| formula | space group | case | theory | remark | result |
|---|---|---|---|---|---|
| hydroxylated monoclinic HfO2(-111), with 2.3 terminal OH and 2.3 bridging OH per nm², after replacing 3.1 OH per nm² by F | - | surface unit cell of 1.31 nm² | r2SCAN+rVV10 | - | highest occupied level of the slab's upper half (relative to vacuum) -7.55 eV; lowest unoccupied level of the slab's upper half (relative to vacuum) -2.67 eV |
| transition state for the gas-phase abstraction reaction IrH(CO)4 + H → Ir(CO)4 + H2 | - | via the spin-doublet route | ωB97X-D3(BJ) | - | magnitude of the imaginary frequency 517 cm-1; total Hirshfeld charge on the first reactant's atoms -0.01 e; net spin population on the first reactant's atoms 0.17 |
| CoSi2 | Fm-3m | 0.2 at.% excess Co | r2SCAN + transition-state theory with r2SCAN vibrations | this method missed its lab check on diffusion in compounds; a lower path may exist | Arrhenius activation energy at 300 °C of the net-transport (not tracer) diffusivity of whole formula units 4.02 eV; activation volume of the net-transport (not tracer) diffusivity of whole formula units 1.21 atomic volumes |
| a-Si3N4 with 4.3 NH2/nm² and 4.3 NH/nm² | - | reaction N-H* + Mo(NtBu)2(NMe2)2 → N-Mo(NtBu)2(NMe2)* + HNMe2 (Mo(NtBu)2(NMe2)2 = bis(tert-butylimido)bis(dimethylamido)molybdenum) at a full inhibitor layer of butanal (bound by butanal → C4H8O*; 0.9 per nm²), 1.16 nm² surface unit cell | optB88-vdW//r2SCAN+rVV10 | not checked against measurements; its edge-sharing tetrahedra may be unusually reactive; one patch of a glass that a learned potential made; the slab has a lower form | transition-state energy (relative to the separated reactants) -0.67 eV; shift of the transition-state energy by the inhibitor (inhibited less uninhibited surface, each at its best site) -0.10 eV; reaction energy (from the separated reactants to the adsorbed products) -1.45 eV; reaction energy (from the separated reactants to the separated products) -0.95 eV |
| H2 adsorbed on Ru(0001) with an I precoverage of 5.9 nm⁻² | - | 1.02 nm² surface supercell | rev-vdW-DF2 | this method missed its lab check on clean surfaces | adsorption energy (negative if bound) -0.50 eV |
| diamond cubic Si | Fd-3m | In on Si's site next to interstitial O, charge 0, spin 1/2, about Cs symmetry, nucleus: In with 4 Si at 2.51 to 2.65 Å, part of the defect, 2.65 Å from the atom with the most spin | hybrid DFT (HSE06) | - | net spin on the atom (in its Voronoi cell) 0.145 electrons; net p spin on the atom (in its PAW sphere) 0.170 electrons; net d spin on the atom (in its PAW sphere) 0.028 electrons |
| Au3Cd | Pm-3m | - | LAK | not checked against measurements | ballistic conductance per area (across the (001) plane) 0.851 ×10¹⁵ S/m²; ballistic conductance per area (across the (110) plane) 0.891 ×10¹⁵ S/m²; ballistic conductance per area (across the (111) plane) 0.867 ×10¹⁵ S/m²; ballistic conductance per area (mean over all planes) 0.867 ×10¹⁵ S/m² |
| amorphous oxide of In and Ga in the atomic ratio 1:1 | - | O atom (bonded to 2 In and 1 Ga at 1.84 to 2.25 Å), melt-quench model no. 4, without defects | HSE06 on r2SCAN geometries | such values missed their lab check; a learned potential made the glass | quadrupole coupling C_Q of ¹⁷O 5.83 MHz |
| ScAl (CsCl type) (1 1 1) APB, Al-rich, displacement vector 1/2[1 -1 1] | - | - | PBEsol + Landauer transport | the same calculation in r2SCAN missed its lab check on pure metals' clean boundaries | specific resistance 4.52 fΩ m²; mean electron reflection probability 63.1 %; Landauer conductance per area 0.1396 ×10¹⁵ S/m² |
| breaking of the Ga-N bond in a cluster model of GaN, Ga(OH)2(H2O)-NHGa(OH)2(H2O), on reaction with F⁻ in the aqueous phase | - | 3 added explicit waters, c(etchant) = 1 mol/L, via initial addition of the new group to the metal | ωB97M-V/C-PCM//B3LYP-D4 | this method missed its lab check; the metal has fewer neighbors than in many solids, so may react far more easily than its film; the metal may hold too few waters; ωB97M-V's barriers on metals are below measured ones; forms with a further bridge, which can be much lower, were left out | Gibbs energy barrier at 25 °C (largest rise from the reactants or any minimum reached first) 41.5 kJ/mol; log10 of the Eyring rate per bond in s⁻¹ (25 °C, 1 mol/L of etchant) 5.5 |
| first transition state in the aqueous cleavage of the Si-C bond of Si(OH)3-CH2SiH3 (a cluster model of SiC or SiCO) by HF2⁻ | - | no further explicit waters, etchant at 1 mol/L, associative path; at this point: Si-F forms | ωB97M-V/SMD//B3LYP-D4 | - | Si-C Wiberg bond order (bond to the leaving group) 0.75; intrinsic atomic orbital charge on the central Si 1.81 e; intrinsic atomic orbital charge on the leaving C -1.12 e; Si-F Wiberg bond order (forming bond) 0.22 |
| Si-H bond cleavage in Si(SiH3)2(OH)-H (Si cluster model) by aqueous HF | - | 3 additional explicit water molecules, 1 M etchant, associative mechanism | ωB97M-V/C-PCM//B3LYP-D4 | this method missed its lab check | Gibbs energy barrier at 25 °C (largest rise from the reactants or any minimum reached first) 70.5 kJ/mol; log10 of the Eyring rate per bond in s⁻¹ (25 °C, 1 mol/L of etchant) 0.5 |
| gas-phase formation of TiBr3Cl and Al(CH3)2Br from TiBr4 and Al(CH3)2Cl via ligand exchange | - | - | collision-limit rate theory on PBE0-D3(BJ)//ωB97X-D3(BJ) | not checked against measurements; no saddle was found, and the real rate may be far lower | log10 of an upper bound on the rate constant in cm³ molecule⁻¹ s⁻¹ (100 °C, high-pressure limit) -9.7; log10 of an upper bound on the rate constant in cm³ molecule⁻¹ s⁻¹ (200 °C, high-pressure limit) -9.6; log10 of an upper bound on the rate constant in cm³ molecule⁻¹ s⁻¹ (300 °C, high-pressure limit) -9.6; log10 of an upper bound on the rate constant in cm³ molecule⁻¹ s⁻¹ (400 °C, high-pressure limit) -9.5 |
| gas-phase ion-pair formation e⁻ + ZrMeF3 → ZrMeF2⁺ + F⁻ + e⁻ | - | - | r2SCAN-D4//ωB97X-D3(BJ) | not checked against measurements | thermochemical threshold energy at 0 K 10.76 eV |
| hydroxylated bixbyite In2O3(111), with 3.4 bridging OH per nm², after adsorbing 2.3 HF per nm² | - | removal of one surface atom as InF3(g), 1.78 nm² cell | rev-vdW-DF2//r2SCAN+rVV10 | not checked against measurements; a rebuilt layer, which a real surface needn't reach; an upper bound | removal energy (at the easiest site found, with any ligands taken from the surface) 5.97 eV |
| cubic Ni2ZrAl | Fm-3m, #225 | geometry optimized at the r²SCAN level | LAK | the lattice has imaginary phonons at 295 K in one or more functionals | ballistic conductance per area (across the (001) plane) 0.686 ×10¹⁵ S/m²; ballistic conductance per area (across the (110) plane) 0.768 ×10¹⁵ S/m²; ballistic conductance per area (across the (111) plane) 0.828 ×10¹⁵ S/m² |